{"formula": "InCdYO4", "sg": "#160", "xc": "DFT (LDA)", "remark": "doubtful", "hole effective mass (harmonic mean over directions) [m_0]": 1.868}
{"formula": "Al3InO6", "sg": "#146", "xc": "DFT-PBEsol", "hole effective mass (harmonic mean over directions) [m_0]": 2.124}
{"formula": "Pb8SeTe7", "sg": "C2/m", "case": "+0.8% uniaxial strain along [010]", "xc": "DFT (LDA)", "hole effective mass (harmonic mean over directions) [m_0]": 0.076, "E(ε) − E(0) [meV/atom]": 0.358, "stress along the uniaxial loading direction (positive for tension) [GPa]": 0.456}
{"formula": "Lu2Si2O7", "sg": "Fd-3m", "case": "+1% uniaxial strain along [110]", "xc": "DFT-r2SCAN", "remark": "doubtful", "hole effective mass (harmonic mean over directions) [m_0]": 1.343}
{"formula": "Sr2PbTiO6", "sg": "I4/m", "xc": "DFT-PBE", "remark": "doubtful", "hole effective mass (harmonic mean over directions) [m_0]": 2.446}
{"formula": "Ge2ZrTiO6", "sg": "#107", "xc": "DFT-PBE", "hole effective mass (harmonic mean over directions) [m_0]": 0.618}
{"formula": "SnMg2SiN4", "sg": "#82", "case": "-3% (001) biaxial strain, out-of-plane dimension fixed", "xc": "DFT-PBEsol", "hole effective mass (harmonic mean over directions) [m_0]": 1.121, "E(ε) − E(0) [meV/atom]": 24.64, "direction-averaged in-plane stress σip (positive for tension) [GPa]": -11.30}
{"formula": "SnGe2C3", "sg": "#9", "case": "ordered variant in P1", "xc": "DFT (LDA)", "hole effective mass (harmonic mean over directions) [m_0]": 0.319}
{"formula": "HfGeO4", "sg": "#65", "xc": "PW91", "hole effective mass (harmonic mean over directions) [m_0]": 1.591}
{"formula": "Ge3Si3N8", "sg": "#174", "xc": "DFT-PBEsol", "remark": "doubtful", "hole effective mass (harmonic mean over directions) [m_0]": 4.517}
{"formula": "AlCuCl2Br2", "sg": "#8", "case": "uniaxial [010] strain of +2%, laterally clamped", "xc": "PBE+D3(BJ)", "remark": "doubtful", "hole effective mass (harmonic mean over directions) [m_0]": 2.888}
{"formula": "CuK2As", "sg": "#63", "case": "ε_biax = -1.5% in the (001) plane", "xc": "DFT-PBE", "hole effective mass (harmonic mean over directions) [m_0]": 1.638, "E(ε) − E(0) [meV/atom]": 1.785, "direction-averaged in-plane stress σip (positive for tension) [GPa]": -0.625}